DFT results

In5GaP3Sb3 (space group P3m1) was studied in mBEEF, where its calculated gap between filled and empty levels equals 0.000 eV.
Within r2SCAN+D3(BJ), a neutral H interstitial in Cs2AgCl3 (space group Pnma) (48-atom cell) is found to have a calculated gap between filled and empty levels of 0.869 eV.
A neutral Hᵢ center in triclinic Zr₂TiPdNi₃As₄ (space group #1) (33-atom cell) was studied in HSE06, where its calculated gap between filled and empty levels equals 0.000 eV.
Within HSE06, a Nb_Se center in beta-InSe (1 in 16) is found to have a calculated gap between filled and empty levels of 0.187 eV, a net spin moment of the cell of 1 μB and a largest spin moment on one atom of 0.716 μB.
cubic Mg₂Ge was studied in PBEsol+D3(BJ), where its calculated gap between filled and empty levels equals 0.022 eV.
Co substituting for Si (site 1 of 2) in FeSi2 (space group Cmce) (1 in 16) was studied in optB88-vdW, where its calculated gap between filled and empty levels equals 0.000 eV.
tetragonal HgFeC₄N₄S₄ (space group #82) was studied in HSE06, where its calculated gap between filled and empty levels equals 2.401 eV and its largest spin moment on one atom equals 3.604 μB.
InGa3Te2Se2 (space group P3m1) was studied in rVV10, where its calculated gap between filled and empty levels equals 0.126 eV.
triclinic Y₂CuS₂Te₂O₁₄ (space group #2) was studied in HSE06, where its calculated gap between filled and empty levels equals 4.122 eV and its largest spin moment on one atom equals 0.774 μB.
tetragonal K₂GeCl₆ (space group #87) was studied in HSE06, where its calculated gap between filled and empty levels equals 3.394 eV.
Within HSE06, a Cl_O center (6-fold site) in tetragonal K₃NO₃ (space group #108) (1 in 12) is found to have a calculated gap between filled and empty levels of 0.000 eV, a net spin moment of the cell of 1 μB and a largest spin moment on one atom of 0.242 μB.
Within r2SCAN, a Cd_Sc center in rhombohedral ScNi₂AsO₆ (space group #146) (1 in 4) (remark: doubtful: the cell's symmetry or starting geometry may have kept it from a lower structure) is found to have a calculated gap between filled and empty levels of 0.000 eV.
Within vdW-DF2, SrCuBi (space group P63/mmc) is found to have a calculated gap between filled and empty levels of 0.000 eV.
A neutral Sb_Ga center (site 4 of 7) in rhombohedral Ga₇P₆Sb (space group #160) (42-atom cell) was studied in HSE06, where its calculated gap between filled and empty levels equals 0.435 eV.
Within HSE06, Mo substituting for Sc (13-fold site) in Sc3ZnN (space group Imma) (4.17% Mo) is found to have a calculated gap between filled and empty levels of 0.000 eV.
Within HSE06, Sr substituting for K (site 1 of 2) in K2GeSe3 (space group P-1) (1 in 12) is found to have a calculated gap between filled and empty levels of 0.000 eV.
Within HSE06, a neutral Liᵢ center in orthorhombic La₂GeS₅ (space group #55) (32-atom cell) is found to have a calculated gap between filled and empty levels of 0.000 eV.
Within HSE06, a Ru_Al center in 2H delafossite CuAlO₂ (5.56% Ru) is found to have a calculated gap between filled and empty levels of 2.292 eV, a net spin moment of the cell of 1 μB and a largest spin moment on one atom of 0.728 μB.
A Rh_Cu center (site 2 of 2) in kesterite Cu₂ZnSnSe₄ (1 in 10) was studied in PBEsol+U, where its calculated gap between filled and empty levels equals 0.000 eV.
Within TASK, a neutral Vac_O center (site 2 of 4) in monoclinic YTiSi₂O₇ (space group #5) (33-atom cell) is found to have a calculated gap between filled and empty levels of 0.785 eV.
Al substituting for Hg (site 1 of 3) in Cd5Hg3Te8 (space group Cm) (1 in 6) was studied in SOGGA, where its calculated gap between filled and empty levels equals 0.000 eV.
Within HSE06, Chevrel-phase Mo₃Te₄ (remark: doubtful) is found to have a calculated gap between filled and empty levels of 0.137 eV.
A neutral H interstitial in Ba5Bi2O2 (space group P4/mmm) (36-atom cell) was studied in HSE06, where its calculated gap between filled and empty levels equals 0.000 eV.
Within rVV10, a Bi_Se center (next to 3 Zr) in monoclinic HfZrS₂Se₂ (space group #10) (1 in 8) is found to have a calculated gap between filled and empty levels of 0.000 eV.
Within HSE06+D3(BJ), Sb2STe2 (space group Cm) is found to have a calculated gap between filled and empty levels of 0.130 eV.
A Pb_Cu center (site 1 of 2) in enargite-type Cu₃PSe₄ (1 in 12) was studied in r2SCAN+rVV10, where its calculated gap between filled and empty levels equals 0.000 eV.
Within HSE06, a neutral Vac_F center in rhombohedral CdRhF₆ (space group #148) (32-atom cell) is found to have a calculated gap between filled and empty levels of 0.610 eV, a net spin moment of the cell of 3 μB and a largest spin moment on one atom of 0.691 μB.
Within HSE06, a neutral V-on-Te antisite (next to 3 Mn) in a sheet of VMn3Te8 (36-atom cell) (remark: doubtful: the moment doesn't fit the electron count, so bands are partly filled on this k-mesh) is found to have a calculated gap between filled and empty levels of 0.000 eV, a net spin moment of the cell of 37.43 μB and a largest spin moment on one atom of 4.148 μB.
Te substituting for I (site 2 of 2) in K2ScTlI6 (space group R3) (1 in 24) was studied in RS-DDH, where its calculated gap between filled and empty levels equals 2.267 eV, its net spin moment of the cell equals 1 μB and its largest spin moment on one atom equals 0.540 μB.
Within r2SCAN, a neutral Sᵢ center in orthorhombic CdHg₄SSe₄ (space group #44) (30-atom cell) is found to have a calculated gap between filled and empty levels of 0.162 eV.
Within r2SCAN+rVV10, a neutral Pb_Ru center in trigonal PbRu₂O₆ (space group #162) (27-atom cell) (remark: doubtful: the moment doesn't fit the electron count, so bands are partly filled on this k-mesh) is found to have a calculated gap between filled and empty levels of 0.000 eV.
Bi substituting for Sb (site 2 of 2) in CaSb (space group R3m) (1 in 16) was studied in AM05, where its calculated gap between filled and empty levels equals 0.000 eV.